DFT-r2SCAN predicts that the (0001) surface of In3Zr6N4 in P-6m2 has a H2O adsorption energy ΔE_ads in the molecular state from r2SCAN of -0.29 eV.